Computed values

r2SCAN + Landauer transport predicts that the Σ11 (332)[1-10] symmetric tilt grain boundary in bcc W (remark: this method missed its lab check; may not be converged) has a specific resistance of 1.74 fΩ m², a mean electron reflection probability of 59.3 % and a Landauer conductance per area of 0.3414 ×10¹⁵ S/m².
PBEsol + Landauer transport predicts that the fcc Cu(111) / fcc Al(111) interface (listed from the bottom up, matched at 9:7 surface cells, strained by up to 0.7%, each crystal's close-packed rows turned from the last one's by 19°) (remark: the same calculation in r2SCAN missed its lab check; an idealized interface) has a specific resistance of 0.328 fΩ m², a mean electron reflection probability (incident from the lower Cu) of 20.0 %, a mean electron reflection probability (incident from the upper Al) of 38.2 % and a Landauer conductance per area of 0.8878 ×10¹⁵ S/m².
LAK + Landauer transport predicts that the hcp-Ru (43-74) twin GB (remark: the same calculation in r2SCAN missed its lab check; a lower structure may exist) has a specific resistance of 0.562 fΩ m², a mean electron reflection probability of 47.2 % and a Landauer conductance per area of 0.8385 ×10¹⁵ S/m².
LAK + Landauer transport gives the Σ99 (557)[1-10] symmetric tilt grain boundary in fcc Cu (remark: the same calculation in r2SCAN missed its lab check; a lower structure may exist; may depend on the cell's size) a specific resistance of 0.119 fΩ m², a mean electron reflection probability of 11.7 % and a Landauer conductance per area of 0.9839 ×10¹⁵ S/m².
LAK + Landauer transport gives the face-centred cubic Rh(111) / S / face-centred cubic Rh(111) stack with S at 3.6 × 10¹⁴ cm⁻² (listed from the bottom up, close-packed rows parallel, the two leads aligned) (remark: the same calculation in r2SCAN missed its lab check on sharp joins of pure metals; an idealized interface) a specific resistance of 0.289 fΩ m², a mean electron reflection probability of 39.1 % and a Landauer conductance per area of 1.351 ×10¹⁵ S/m².
r2SCAN + Landauer transport predicts that the Σ5 (001) twist grain boundary in bcc Mo (remark: this method missed its lab check; may not be converged) has a specific resistance of 1.12 fΩ m², a mean electron reflection probability of 58.0 % and a Landauer conductance per area of 0.5194 ×10¹⁵ S/m².
LAK + Landauer transport predicts that the extrinsic stacking fault on (1 1 1) with displacement vector 1/6[1 1 -2] on each of two planes in fcc Al (remark: the same calculation in r2SCAN missed its lab check) has a specific resistance of 0.130 fΩ m², a mean electron reflection probability of 15.1 % and a Landauer conductance per area of 1.166 ×10¹⁵ S/m².
LAK + Landauer transport predicts that the 39° asymmetrical (2 -1 2)//(3 -7 14) boundary in C11b-structured MoSi2 (remark: the same calculation in r2SCAN missed its lab check on pure metals' clean boundaries; a lower structure may exist; a form of nearly equal energy has another resistance; sensitive to the cell, as the crystal has few channels) has a specific resistance of 24.2 fΩ m², a mean electron reflection probability (incident from the (2 -1 2) grain) of 72.9 %, a mean electron reflection probability (incident from the (3 -7 14) grain) of 74.6 % and a Landauer conductance per area of 0.03042 ×10¹⁵ S/m².
PBEsol + Landauer transport predicts that the (10-12) twin boundary in WC-type WC (remark: the same calculation in r2SCAN missed its lab check on pure metals' clean boundaries) has a specific resistance of 3.89 fΩ m², a mean electron reflection probability of 52.6 % and a Landauer conductance per area of 0.1355 ×10¹⁵ S/m².
LAK + Landauer transport gives a junction of two C11b MoSi2(110) leads separated by 7 atomic planes of N-terminated NaCl-type TaN(111) (listed from the bottom up, matched at 3:7:3 surface cells, strained by up to 3.3%, each crystal's close-packed rows turned from the last one's by 19° then 19°) (remark: the same calculation in r2SCAN missed its lab check on sharp joins of pure metals; an idealized interface; sensitive to the cell, as the crystal has few channels) a specific resistance of 60.8 fΩ m², a mean electron reflection probability of 86.6 % and a Landauer conductance per area of 0.01424 ×10¹⁵ S/m².
PBEsol + Landauer transport predicts that the Σ3 (110)/(114)[1-10] asymmetric tilt GB in RhAl with the CsCl structure (remark: the same calculation in r2SCAN missed its lab check on pure metals' clean boundaries) has a specific resistance of 4.13 fΩ m², a mean electron reflection probability (incident from the (110) grain) of 63.0 %, a mean electron reflection probability (incident from the (114) grain) of 66.1 % and a Landauer conductance per area of 0.1562 ×10¹⁵ S/m².
PBEsol + Landauer transport predicts that the Σ9 (771)/(-5-57)[1-10] asymmetric tilt grain boundary in fcc Ir (remark: the same calculation in r2SCAN missed its lab check) has a specific resistance of 0.583 fΩ m², a mean electron reflection probability (incident from the (771) grain) of 54.6 %, a mean electron reflection probability (incident from the (-5-57) grain) of 52.7 % and a Landauer conductance per area of 0.9190 ×10¹⁵ S/m².
r2SCAN + Landauer transport predicts that the Mo/TiN/Mo via interface, bcc Mo(110) on both sides, with 11 atomic planes of N-terminated rock-salt TiN(111) (listed from the bottom up, matched at 10:9:10 surface cells, strained by up to 0.9%, close-packed rows parallel) (remark: this method missed its lab check on sharp joins of pure metals; an idealized interface) has a specific resistance of 2.21 fΩ m², a mean electron reflection probability of 71.6 % and a Landauer conductance per area of 0.3244 ×10¹⁵ S/m².
PBEsol + Landauer transport predicts that the asymmetric 38.8° grain boundary (-8 -11 10)/(16 -5 -2) (Σ95) in CsCl-type NiAl (remark: the same calculation in r2SCAN missed its lab check on pure metals' clean boundaries; a form of nearly equal energy has another resistance) has a specific resistance of 0.863 fΩ m², a mean electron reflection probability (incident from the (-8 -11 10) grain) of 49.1 %, a mean electron reflection probability (incident from the (16 -5 -2) grain) of 45.3 % and a Landauer conductance per area of 0.5474 ×10¹⁵ S/m².
LAK + Landauer transport gives the W(110)/TaN/W(110) heterostructure with bcc W and a melt-and-quench TaN layer of about 5 Å (the lowest in energy of 3 small samples, listed from the bottom up, close-packed rows parallel) (remark: the same calculation in r2SCAN missed its lab check on sharp joins of pure metals; a learned potential made the glass; the film has reacted with the leads) a specific resistance of 4.17 fΩ m², a mean electron reflection probability of 74.5 % and a Landauer conductance per area of 0.1785 ×10¹⁵ S/m².
LAK + Landauer transport gives the Ta-terminated rock-salt TaN(111) / CsCl-type RuAl(110) junction (listed from the bottom up, matched at 12:8 surface cells, strained by up to 2.2%, each crystal's close-packed rows turned from the last one's by 8°) (remark: the same calculation in r2SCAN missed its lab check on sharp joins of pure metals; an idealized interface; may not be converged) a specific resistance of 2.92 fΩ m², a mean electron reflection probability (incident from the lower TaN) of 83.3 %, a mean electron reflection probability (incident from the upper RuAl) of 79.4 % and a Landauer conductance per area of 0.2782 ×10¹⁵ S/m².
r2SCAN + Landauer transport gives the Al-terminated θ-CuAl2(110) / 8.2 N atoms per nm² / Al2-terminated θ-CuAl2(110) junction (listed from the bottom up, close-packed rows parallel) (remark: this method missed its lab check on sharp joins of pure metals; an idealized interface; a lower structure may exist) a specific resistance of 2.66 fΩ m², a mean electron reflection probability of 70.4 % and a Landauer conductance per area of 0.2647 ×10¹⁵ S/m².
r2SCAN + Landauer transport gives the hcp Ru(0001) / B20 CoSi(001) junction (listed from the bottom up, matched at 15:5 surface cells, strained by up to 1.2%, each crystal's close-packed rows turned from the last one's by 3°) (remark: this method missed its lab check on sharp joins of pure metals; an idealized interface; sensitive to the cell, as the crystal has few channels) a specific resistance of 26.1 fΩ m², a mean electron reflection probability (incident from the lower Ru) of 98.3 %, a mean electron reflection probability (incident from the upper CoSi) of 55.0 % and a Landauer conductance per area of 0.02938 ×10¹⁵ S/m².
PBEsol + Landauer transport gives the Σ41 (338)[1-10] symmetric tilt grain boundary in bcc Nb (remark: the same calculation in r2SCAN missed its lab check) a specific resistance of 0.607 fΩ m², a mean electron reflection probability of 53.7 % and a Landauer conductance per area of 0.8857 ×10¹⁵ S/m².
LAK + Landauer transport gives the CsCl-type RhAl(110) / Si-terminated fluorite NiSi2(111) junction (listed from the bottom up, strained by up to 1.4%, each crystal's close-packed rows turned from the last one's by 9°) (remark: the same calculation in r2SCAN missed its lab check on sharp joins of pure metals; an idealized interface) a specific resistance of 4.81 fΩ m², a mean electron reflection probability (incident from the lower RhAl) of 64.3 %, a mean electron reflection probability (incident from the upper NiSi2) of 73.8 % and a Landauer conductance per area of 0.1436 ×10¹⁵ S/m².
r2SCAN + Landauer transport gives the (22-45) twin interface in WC-type MoP (remark: this method missed its lab check on pure metals' clean boundaries) a specific resistance of 1.95 fΩ m², a mean electron reflection probability of 58.1 % and a Landauer conductance per area of 0.2980 ×10¹⁵ S/m².
r2SCAN + Landauer transport gives the CsCl-type NiAl(110) / about 10 Å of melt-quenched Ta2N / CsCl-type NiAl(110) junction (mean of 3 small samples, listed from the bottom up, close-packed rows parallel) (remark: this method missed its lab check on sharp joins of pure metals; a learned potential made the glass; the film is partly ordered) a specific resistance of 3.32 fΩ m².
LAK + Landauer transport predicts that the bcc W(110)/CsCl-type RuAl(110) interface (listed from the bottom up, matched at 11:6 surface cells, strained by up to 0.9%, each crystal's close-packed rows turned from the last one's by 9°) (remark: the same calculation in r2SCAN missed its lab check on sharp joins of pure metals; an idealized interface) has a specific resistance of 1.70 fΩ m², a mean electron reflection probability (incident from the lower W) of 49.3 %, a mean electron reflection probability (incident from the upper RuAl) of 73.3 % and a Landauer conductance per area of 0.3602 ×10¹⁵ S/m².
PBEsol + Landauer transport predicts that the Σ3 (22-1)/(001)[1-10] asymmetric tilt grain boundary in L12 Al3Sc (remark: the same calculation in r2SCAN missed its lab check on pure metals' clean boundaries) has a specific resistance of 1.39 fΩ m², a mean electron reflection probability (incident from the (22-1) grain) of 43.1 %, a mean electron reflection probability (incident from the (001) grain) of 45.2 % and a Landauer conductance per area of 0.3186 ×10¹⁵ S/m².